DFT results

Task: estimate the r2SCAN+rVV10 result for the reaction CH3* + H* → CH4(g) (recombinative desorption) at the two atoms of the upper terrace's last dimer (Si-CH3 and Ge-H) on otherwise H-covered Si(001)-(2×1) with SB steps (rebonded) (cell cross-section 4.73 nm² parallel to the surface) (remark: this method missed its lab check on barriers).
Answer: activation energy 2.51 eV and reverse barrier height with respect to the products in their adsorbed state 1.11 eV

Task: estimate the r2SCAN+rVV10 result for the reaction C3H9Si* + H2 → C3H10Si + H* at a full inhibitor layer of (dimethylamino)trimethylsilane (bound by SiMe3(NMe2) + H* → SiC3H9* + C2H7N; 2.7 per nm²) on OH-terminated amorphous Al₂O₃ (7.2 OH nm⁻²) (cell footprint 1.11 nm²) (remark: this method missed its lab check on layers' densities and losses; one patch of a glass that a learned potential made; the slab has a lower form).
Answer: activation barrier relative to the adsorbed state 2.38 eV, transition-state energy relative to the separated reactants 2.27 eV, ΔE, separated reactants → adsorbed products 1.10 eV, overall energy change of reaction from isolated reactants to isolated products 1.61 eV, overall energy change from isolated reactants to isolated products (with annealing of the surface) 1.47 eV and desorption energy of the gaseous by-product 0.51 eV

Q: What does rev-vdW-DF2//r2SCAN+rVV10 give for the etch step (*Si)SiBr3 → *SiBr + SiBr2(g) (SiBr2 leaving; once the site has reacted with 2 HBr) on hydrogen-passivated Si(100)-2×1 surface with one hydrogen atom on each dimer atom (computational cell spanning 1.18 nm² in the surface plane) (remark: r2SCAN+rVV10 missed its lab check on barriers; the saddle may be that of another motion)?
A: The activation energy is 1.23 eV and the overall activation energy (maximum energy rise from any state to any later state, desorption included) is 1.52 eV.

Q: What does ωB97M-V//r2SCAN+rVV10 with a CCSD(T) cluster correction give for the etch step (*N)2(*NH)SiF + H2(g) → (*N)2SiHF···*NH2 (H2 adding across the Si-N back bond (to *NH)) on β-phase Si₃N₄(0001) with mixed surface termination, 6.0 NH₂ plus 6.0 NH per nm² (simulation cell with a 1.50 nm² cross-section parallel to the surface) (remark: r2SCAN+rVV10 missed its lab check on barriers)?
A: The Ea from the adsorbed state is 2.90 eV, the transition-state energy relative to the separated reactants is 2.86 eV and the reverse reaction barrier is 1.00 eV.